DFT results

| formula | symmetry | method | result |
|---|---|---|---|
| trigonal HgAs2 | P-3m1 | r²SCAN+D4 | V/N 27.4 Å³ per atom |
| hexagonal AgRbTe | P6_3/mmc | r2SCAN | magnetic moment per atom 0.00 Bohr magnetons per atom |
| hexagonal GaFe3Te2 | P6_3/mmc | PBE | V/N 20.6 Å³ per atom |
| orthorhombic NbAg2SbO6 | Imma | HSE06 | theoretical VBM–CBM gap 2.70 eV |